DFT results

ordered GaSe0.5S0.5 [P63mc]
functional: HSE06@PBE
calculated band-gap energy: 1.93 eV

B27 titanium monosilicide, (100) slab, t_film = 9.7 Å
functional: GGA-PBE
electron work function: 2.96 eV

Cr (chromium), (111)-oriented film, approx. thickness 11 Å, Mn instead of the outermost Cr
functional: rVV10
mean density of states in a window of roughly ±0.2 eV centred on EF: 0.850 states/eV per atom

PtGe2 [Pnnm], neutral Pt vacancy, 24-atom cell
functional: GGA-PBEsol
average nearest-neighbor outward relaxation at the defect site: -0.140 Å
largest displacement of a host atom: 0.202 Å

Rh3Al [P63/mmc], Cd replacing Al, substitution level 1/6
functional: rSCAN
mean density of states in a window of roughly ±0.4 eV centred on EF: 0.884 states/eV per atom

honeycomb sodium iridate
functional: HSE06
maximum spin magnetic moment on a single atom: 0.463 μ_B
experiment: ordered moment = 0.22 μB (for Ir, zigzag order, neutron diffraction)

PtNiGeSi [P21/m], (010) slab, t_film = 3.5 Å
functional: optB88-vdW
mean density of states in a window of roughly ±0.2 eV centred on EF: 0.410 states/eV per atom

4H-ZnS [P63mc]
functional: GGA-PBE
lattice parameter a: 3.845 Å
cell length c: 12.58 Å
experiment: a = 3.814, c = 12.46 Å (4H)

MgO [Fm-3m], neutral Mg vacancy, 54-atom cell
functional: r2SCAN+rVV10
average nearest-neighbor outward relaxation at the defect site: 0.104 Å
largest displacement of a host atom: 0.104 Å

InGa3Al2P6 [C2]
functional: GGA-PBEsol
static dielectric constant ε0: 12.2

TiNbFe4 [P63mc]
functional: LDA
lattice parameter a: 4.625 Å
cell length c: 7.603 Å
D_calc: 8.586 g/cm3
average nearest-neighbour interatomic distance: 2.416 Å
Fe–neighbour distance averaged over the 6 closest atoms: 2.328 Å

BiSbSeTe2 [R3m], two-dimensional structure, 1 ML
functional: optB88-vdW
conduction band minimum below the vacuum level: 4.66 eV